Within PBEsol, a (100) slab of tetragonal Cs2MgCl4 [I4/mmm] (thickness t = 7.6 Å) is found to have an electron affinity of 1.63 eV.
Within PBEsol, the (100) surface of HgZn2S3 [Imm2] (3.9 Å film) is found to have an electron affinity of 3.79 eV.
Within r²SCAN, neutral antisite Sb on the Te sublattice (Sb_{Te}) (4-fold site) in a sheet of Sb2Te5 (simulation box of 35 atoms) is found to have an electron affinity of 5.05 eV.
Within r²SCAN+rVV10, a freestanding sheet of 2H-tungsten ditelluride [P6_3/mmc] (2 layers thick) is found to have an electron affinity of 3.73 eV.
Within PBEsol, the (11-20) surface of RbLi2BiCl6 [R-3] (9.9 Å film) is found to have an electron affinity of 3.71 eV.
Within HISS+SOC, a (100) slab of layered perovskite distrontium ruthenate [I4/mmm] (thickness t = 7.7 Å) (remark: doubtful) is found to have an electron affinity of 3.18 eV.
The (100) surface of CuGa2AsTe2 [I-4m2] (4.2 Å film) was studied in MS0, where its electron affinity equals 3.80 eV.
A freestanding sheet of monoclinic RhPoAt [C2/m] (2 layers thick) was studied in r²SCAN+D3(BJ), where its electron affinity equals 4.05 eV.
A (100) slab of tetragonal KLiS [P4/nmm] (thickness t = 4.3 Å) was studied in r²SCAN+rVV10, where its electron affinity equals 0.90 eV.
Within HSE06, the (110) surface of Cd2OS [Cmc21] (3.5 Å film) is found to have an electron affinity of 3.57 eV.
A freestanding sheet of triclinic BaBi2F12 [P-1] (2 layers thick) was studied in PBEsol+D3(BJ), where its electron affinity equals 7.59 eV.
A (010) slab of orthorhombic MgZnTe2 [Pna2_1] (thickness t = 17.7 Å) was studied in r²SCAN, where its electron affinity equals 3.07 eV.